DFT-r2SCAN gives W3Ni12Ge (P4/mmm) a net spin moment of 0.00 μB per atom.

r2SCAN+rVV10 gives MgAl2TeSe3 (Cm) a net spin moment of 0.00 μB per atom.

DFT-r2SCAN gives Nd2CdTe4 (Fd-3m) (remark: 4f moments left out) a net spin moment of 0.00 μB per atom.

DFT-r2SCAN predicts that Y$_2$GaRhW$_2$O$_{12}$ (#4) has a net spin moment of 0.00 μB per atom.

DFT-HSE06 gives LuHfTaO6 (P212121) a net spin moment of 0.00 μB per atom.

r2SCANh predicts that TlLa$_{15}$AcIr$_{15}$O$_{48}$ (#1) has a net spin moment of 0.00 μB per atom.

r2SCAN+rVV10 gives Ca$_3$GeSe$_2$S$_2$ (#144) a net spin moment of 0.00 μB per atom.

DFT-r2SCAN predicts that Zr5PtSb3 (P63/mcm) has a net spin moment of 0.00 μB per atom.

DFT-r2SCAN gives manganese aluminum (MnAl) (#51) a net spin moment of 0.00 μB per atom.

DFT-r2SCAN predicts that ZrNi$_4$In (#216) has a net spin moment of 0.04 μB per atom.

r2SCAN+rVV10 gives Rh$_4$AgIn$_5$ (#83) a net spin moment of 0.00 μB per atom.

r2SCAN+rVV10 gives SrSmInS4 (Pnma) (remark: 4f moments left out) a net spin moment of 0.00 μB per atom.

DFT-r2SCAN gives scheelite-type SrZnF$_4$ a net spin moment of 0.00 μB per atom.

r2SCAN+U gives Ca$_2$Cu$_6$FePt$_7$O$_{24}$ (#2) (remark: the magnetic order is undecided) a net spin moment of 0.02 μB per atom.

DFT-r2SCAN gives CuZnScS$_3$ (#160) a net spin moment of 0.00 μB per atom.

r2SCAN+rVV10 gives In$_{23}$RuAs$_7$Te$_{24}$Se (#8) (remark: the magnetic order is undecided) a net spin moment of 0.00 μB per atom.

r2SCAN+rVV10 predicts that Tl$_8$Al$_4$Si$_2$Te$_3$S$_{11}$ (#1) has a net spin moment of 0.00 μB per atom.

DFT-HSE06 gives Ra$_2$ScZrO$_5$F (#99) a net spin moment of 0.00 μB per atom.

r2SCAN+rVV10 gives Cs7BaSiAs7S16 (P1) a net spin moment of 0.00 μB per atom.

DFT-r2SCAN gives Er$_2$Mg$_{11}$Si (#129) (remark: 4f moments left out) a net spin moment of 0.00 μB per atom.

r2SCAN+rVV10 predicts that KMgSnSbO$_6$ (#147) has a net spin moment of 0.00 μB per atom.

DFT-r2SCAN gives Au$_3$SbS$_3$ (#161) a net spin moment of 0.00 μB per atom.

r2SCAN+rVV10 gives Ba$_5$PS$_3$ (#10) (remark: the magnetic order is undecided) a net spin moment of 0.10 μB per atom.

r2SCAN+rVV10 gives PaO(CO$_3$)(OH) (#4) a net spin moment of 0.00 μB per atom.